At the r²SCAN level, the (211) surface of Pb2HfTiO6 in I4mm (remark: perhaps lowered by a distortion) shows a surface energy of 1.0 J/m2.

According to r²SCAN, a (001)-oriented Hf2 Zn1 surface in #139 has a surface energy of 1.8 J/m2.